Compound  System  Theory  Remark  Result
non-crystalline Ga-Zn oxide of metal composition Ga:Zn = 1:5  O atom (bonded to 1 Ga and 2 Zn; 2.71 Å from the defect) at an O vacancy with one H 2.3 Å away (charge -1; as H on metal; the missing O was bonded to 2 Ga and 1 Zn; the metals nearest to the vacant site are Ga at 1.6 Å, Ga at 1.8 Å, Zn at 2.5 Å, Zn at 2.9 Å and Zn at 3.3 Å)  HSE06 on r2SCAN geometries  such values missed their lab check; a learned potential made the glass; metals trap two of the electrons, and in HSE06 such forms are almost never as stable as charge +1  ¹⁷O quadrupole coupling constant (C_Q) 5.62 MHz
a-InGaZnO (In:Ga:Zn = 1:4:1)  O atom (bonded to 2 Ga and 1 Zn; 2.96 Å from the defect) at interstitial H (charge -1; as a hydroxyl; nearest metals Zn at 2.7 Å, In at 2.7 Å, In at 3.1 Å, Zn at 3.2 Å and Ga at 3.3 Å)  r2SCAN meta-GGA  such values missed their lab check; a learned potential made the glass; metals trap two of the electrons, and in HSE06 such forms are almost never as stable as charge +1  ¹⁷O quadrupole coupling constant (C_Q) 4.89 MHz; quadrupole asymmetry parameter η 0.63
a-InGaZnO₄ (cooling rate 270 K/ps)  O atom (bonded to 1 In, 1 Ga and 1 Zn; 3.89 Å from the defect) at an O vacancy with one H 2.3 Å away (charge -1; as H on metal; the missing O was bonded to 2 In and 2 Zn; the metals nearest to the vacant site are Zn at 1.6 Å, In at 1.8 Å, Zn at 1.9 Å, In at 2.3 Å and Ga at 3.4 Å)  LAK on r2SCAN geometries  such values missed their lab check; a learned potential made the glass; it may ionize in a larger cell; metals trap two of the electrons, and in HSE06 such forms are almost never as stable as charge +1; the sign means little, as η is near 1  ¹⁷O quadrupole coupling constant (C_Q) -4.67 MHz
amorphous In2O3  O atom (bonded to 4 In; 3.34 Å from the defect) at interstitial H (charge -1; as a hydroxyl; nearest metals In at 2.4 Å, In at 2.5 Å, In at 2.7 Å, In at 2.9 Å and In at 2.9 Å)  r2SCAN meta-GGA  such values missed their lab check; a learned potential made the glass; it may ionize in a larger cell; metals trap two of the electrons, and in HSE06 such forms are almost never as stable as charge +1; includes a lasting rearrangement of the glass  ¹⁷O quadrupole coupling constant (C_Q) 1.88 MHz; quadrupole asymmetry parameter η 0.30
amorphous In-Ga-Zn oxide (In:Ga:Zn = 3:1:2)  O atom (bonded to 1 In and 2 Ga; 2.64 Å from the defect) at an O vacancy holding one H (charge -1; as H on metal; the missing O was bonded to 1 In, 1 Ga and 2 Zn; nearest metals Ga at 2.0 Å, Zn at 2.1 Å, Zn at 2.1 Å, In at 2.5 Å and Ga at 3.3 Å)  r2SCAN meta-GGA  such values missed their lab check; a learned potential made the glass; it may ionize in a larger cell; metals trap two of the electrons, and in HSE06 such forms are almost never as stable as charge +1  ¹⁷O quadrupole coupling constant (C_Q) 4.55 MHz; quadrupole asymmetry parameter η 0.73
amorphous In-Ga-Zn oxide (In:Ga:Zn = 2:3:1)  O atom (bonded to 3 In; to 4 In without the defect; 3.41 Å from the defect) at an O vacancy (charge 0; the missing O was bonded to 1 In and 2 Ga; nearest metals Ga at 1.6 Å, In at 1.7 Å, Ga at 2.8 Å, Ga at 3.2 Å and Ga at 3.6 Å)  HSE06 on r2SCAN geometries  such values missed their lab check; a learned potential made the glass; includes a lasting rearrangement of the glass  ¹⁷O quadrupole coupling constant (C_Q) 2.11 MHz
a-InGaZnO (In:Ga:Zn = 2:1:3)  O atom (neighbours Zn at 1.85 Å (which has 4 O), Zn at 1.94 Å (5 O), In at 2.16 Å (4 O); 3.3 Å from the defect) at an O vacancy holding one H (charge -1; as H on metal; the missing O was bonded to 3 In; nearest metals In at 2.1 Å, In at 2.6 Å, In at 2.6 Å, Ga at 2.6 Å and Ga at 3.1 Å)  r2SCAN meta-GGA  such values missed their lab check; a learned potential made the glass; the structure isn't a minimum in HSE06; it may ionize in a larger cell; metals trap two of the electrons, and in HSE06 such forms are almost never as stable as charge +1  ¹⁷O quadrupole coupling constant (C_Q) 4.08 MHz; quadrupole asymmetry parameter η 0.74
non-crystalline In-Ga oxide of metal composition In:Ga = 1:1  O atom (bonded to 2 In and 1 Ga at 1.81 to 2.17 Å) (the lower in coupling of 2 such), non-defective cell, melt-quench realization 7  r2SCAN with semicore states  such values missed their lab check; a learned potential made the glass  ¹⁷O quadrupole coupling constant (C_Q) 4.39 MHz
amorphous In-Ga oxide (In:Ga = 2:1)  O atom (bonded to 3 In; 2.95 Å from the defect) at an O vacancy holding one H (charge +1; as H on metal; the missing O was bonded to 2 In and 1 Ga; nearest metals Ga at 1.9 Å, In at 2.1 Å, In at 2.7 Å, In at 3.3 Å and In at 3.5 Å)  LAK on r2SCAN geometries  such values missed their lab check; a learned potential made the glass  ¹⁷O quadrupole coupling constant (C_Q) 5.32 MHz
a-InGaZnO (In:Ga:Zn = 1:1:4)  O atom (bonded to 1 Ga and 2 Zn at 1.82 to 1.98 Å), non-defective cell, melt-quench realization 6  r2SCAN with semicore states  such values missed their lab check; a learned potential made the glass  ¹⁷O quadrupole coupling constant (C_Q) 4.73 MHz
a-InGaZnO (In:Ga:Zn = 3:1:1)  O atom (bonded to 3 In and 1 Zn; 3.55 Å from the defect) at an O vacancy (charge +2; the missing O was bonded to 4 In; nearest metals In at 2.2 Å, In at 2.4 Å, In at 2.5 Å, In at 2.8 Å and Zn at 3.3 Å)  r2SCAN meta-GGA  such values missed their lab check; a learned potential made the glass; includes a lasting rearrangement of the glass  ¹⁷O quadrupole coupling constant (C_Q) 3.14 MHz; quadrupole asymmetry parameter η 0.74
glassy Ga₂O₃  O atom (bonded to 3 Ga; 2.98 Å from the defect) at interstitial H (charge -1; as a hydroxyl; nearest metals Ga at 2.4 Å, Ga at 2.6 Å, Ga at 2.8 Å, Ga at 2.8 Å and Ga at 2.9 Å)  r2SCAN meta-GGA  such values missed their lab check; a learned potential made the glass; metals trap two of the electrons  ¹⁷O quadrupole coupling constant (C_Q) 6.30 MHz; quadrupole asymmetry parameter η 0.70